Ta₃Sn (No. 223), Zn(Ta), sublattice concentration 1/24 by hybrid DFT (HSE06) => substitution energy 0.59 eV
Ta₉VGe₆ (No. 38), Ta(Ge)⁰ (site 1 of 4), cell size N_atoms = 32 by hybrid DFT (HSE06) => density of states N(E) averaged over approximately EF ± 0.4 eV 0.431 states/eV per atom
Cs₂AgAuCl₂F₄ (No. 69) by OFR2 (remark: doubtful: it includes the strain energy of another functional's geometry) => ΔHf -1.58 eV atom⁻¹
Pb₂SnSeTe₂ (No. 1), Va(Te)⁰ (site 2 of 4), cell size N_atoms = 24 by hybrid DFT (HSE06) => computed gap between the highest occupied and lowest unoccupied levels 0.101 eV
YB₄ (No. 127), N(B) (site 1 of 3), sublattice concentration 1/32 by DFT-LDA => density of states N(E) averaged over approximately EF ± 0.4 eV 0.133 states/eV per atom
LaMnSiN (No. 129), Fe(Mn), sublattice concentration 1/8 by PET-OMat-S (machine-learned potential) => substitution energy -0.04 eV
SiBi₄Se₇ (No. 164), Te(Bi) (site 1 of 2), sublattice concentration 1/12 by PET-OMat-S (machine-learned potential) (remark: doubtful: it includes the strain energy of another functional's geometry) => substitution energy 1.46 eV
YTiNO₂ (No. 24), Oᵢ⁰, 40-atom supercell, referenced to the pure elements by hybrid DFT (HSE06) (remark: doubtful: it includes the strain energy of another functional's geometry) => formation enthalpy 1.65 eV